Computed values

* intermetallic InGaBi2 (No. 129): r2SCAN+rVV10 shear modulus 14 GPa, Young's modulus 37 GPa
* LiSrIn4 (Cmcm): r2SCAN+rVV10 shear modulus 22 GPa, Young's modulus 57 GPa
* Cu2MgGeSe4 (I-42m): r2SCAN+rVV10 shear modulus 24 GPa, Young's modulus 65 GPa
* Sc5Ti3N8 (scandium titanium nitride) (No. 166): PBEsol shear modulus 187 GPa, Young's modulus 447 GPa
* Y2ZrO5 (yttrium zirconium oxide) (No. 62): r2SCAN shear modulus 64 GPa, Young's modulus 165 GPa
* CsZnF4 (cesium zinc fluoride) (No. 15): r2SCAN shear modulus 19 GPa, Young's modulus 48 GPa
* ZnZr4N3 (P63/mmc): r2SCAN shear modulus 99 GPa, Young's modulus 251 GPa
* Mg17Zn9MoO27 (R3m): r2SCAN shear modulus 94 GPa, Young's modulus 237 GPa
* CaMn2F6 (calcium manganese fluoride) (No. 136): r2SCAN shear modulus 27 GPa, Young's modulus 74 GPa
* AgIn5O8 (silver indium oxide) (No. 216): r2SCAN+rVV10 shear modulus 32 GPa, Young's modulus 89 GPa
* intermetallic HfPtAl (No. 189): r2SCAN shear modulus 50 GPa, Young's modulus 137 GPa
* Ti2VO4 (Fdd2): r2SCAN+U shear modulus 86 GPa, Young's modulus 221 GPa